Computed values

crystal; symmetry; functional; remark; result
NbSn2PtSe8; P2/m; r2SCAN+D3(BJ); -; cell volume per atom 24.7 A^3/atom
Nb5Se2; I4/mmm; PET-OMAD-S (machine-learned potential); doubtful: it includes the strain energy of another functional's geometry; formation enthalpy -0.49 eV per atom
NbVS2Se2; P-3m1; r2SCAN+rVV10; -; lowest zone-center optical phonon frequency (negative if imaginary) 31.17 cm^-1
monoclinic PtC2O4; P2_1/c, monoclinic; r2SCAN+rVV10; doubtful: two programs disagree under rev-vdW-DF2; b-axis length 6.970 Å